Calculated properties

1. Tl2ZnF4 (I4/mmm), (001) surface, 13.8 Å film: DFT (PBEsol) calculated smallest direct gap 3.687 eV
2. indium(II) iodide(001) slab (Pnna, orthorhombic), film thickness 5.5 Å: SG4 calculated smallest direct gap 2.345 eV
3. Ga3Al2N2P3 (Cm): r2SCAN+D4 calculated smallest direct gap 0.900 eV
4. Br2Cl4Cs2Zr (C2/m, monoclinic): DFT-LDA calculated smallest direct gap 3.176 eV
5. AlBaF6Li(11-20) slab (P312, trigonal), film thickness 10.3 Å: DFT (PBEsol) calculated smallest direct gap 6.204 eV
6. calcium carbonate(001) slab (P-1, triclinic), film thickness 12.5 Å: hybrid DFT (HSE06) calculated smallest direct gap 6.263 eV
7. MgPbSe2(100) slab (C2/m, monoclinic), film thickness 4.0 Å: hybrid DFT (HSE06) calculated smallest direct gap 3.011 eV
8. BeCd3Te4 (I-42m), (100) surface, 15.7 Å film: hybrid DFT (HSE06) calculated smallest direct gap 1.431 eV
9. Cd2MgSTe2(010) slab (Imm2, orthorhombic), film thickness 13.2 Å: DFT (PBEsol) calculated smallest direct gap 1.501 eV
10. UO2F2 (R-3m): HISS+SOC calculated smallest direct gap 5.936 eV
11. As2In5N3(11-20) slab (R-3m, rhombohedral), film thickness 3.5 Å: hybrid DFT (HSE06) calculated smallest direct gap 1.180 eV
12. Ca3InN3 (P63/m), (0001) surface, 5.0 Å film: DFT-LDA calculated smallest direct gap 1.033 eV
13. O4PbZr (I41/a, tetragonal): r2SCAN+rVV10 calculated smallest direct gap 2.081 eV
14. AsB4PSb2(11-20) slab (R3m, rhombohedral), film thickness 8.7 Å: hybrid DFT (HSE06) calculated smallest direct gap 1.203 eV
15. CaHgO2 (P63/mmc), (11-20) surface, 3.6 Å film: hybrid DFT (HSE06) calculated smallest direct gap 4.506 eV
16. AcCFN2 (P21/m, monoclinic): mBEEF calculated smallest direct gap 4.420 eV
17. Ag2GeHgSe2Te2(110) slab (Fmm2, orthorhombic), film thickness 6.1 Å: DFT (PBEsol) (remark: doubtful: the cells may differ in a second way, such as a distortion that only some of them made, so their differences needn't come from the stated change) calculated smallest direct gap 0.943 eV
18. In2SSn(110) slab (I-42d, tetragonal), film thickness 6.6 Å: HSE03+SOC calculated smallest direct gap 0.569 eV
19. InGaTe3 (C2), (100) surface, 12.8 Å film: HISS+SOC calculated smallest direct gap 0.905 eV
20. orthorhombic SiAs2 (Pbam), sheet, 1 layer: HSE06+D3 calculated smallest direct gap 2.105 eV
21. ordered GeSe0.25Te0.75 (P2/c, monoclinic): hybrid DFT (HSE06) calculated smallest direct gap 0.752 eV
22. Cs2PdTe2(100) slab (Immm, orthorhombic), film thickness 8.1 Å: DFT (PBEsol) calculated smallest direct gap 0.270 eV
23. GaSiO3 (P-31m), (11-20) surface, 7.0 Å film: HSEsol calculated smallest direct gap 4.626 eV
24. Br2K2ORb2(001) slab (I4/mmm, tetragonal), film thickness 8.6 Å: DFT (r2SCAN) calculated smallest direct gap 1.657 eV
25. lead(IV) oxide(100) slab (Pnma, orthorhombic), film thickness 12.2 Å: hybrid DFT (HSE06) calculated smallest direct gap 0.949 eV
26. SrCaSi (F-43m), (110) surface, 10.4 Å film: evGW0@r2SCAN calculated smallest direct gap 1.481 eV
27. Ta2SnO6 (C2/m): hybrid DFT (HSE06) calculated smallest direct gap 3.926 eV
28. CuIrS2(100) slab (C2/m, monoclinic), film thickness 11.7 Å: hybrid DFT (HSE06) calculated smallest direct gap 1.822 eV
29. GeTe4Ti (Cmc21, orthorhombic), ultrathin sheet, 2 ML: HISS+SOC calculated smallest direct gap 0.939 eV
30. Ga2Al3P3Sb2 (Imm2), (100) surface, 8.1 Å film: HSEsol calculated smallest direct gap 1.699 eV
31. Li6AsSb (P-6m2), (11-20) surface, 4.5 Å film: BLYP calculated smallest direct gap 1.161 eV
32. ordered AlAs0.6Sb0.4(010) slab (Imm2, orthorhombic), film thickness 10.4 Å: optPBE-vdW calculated smallest direct gap 1.112 eV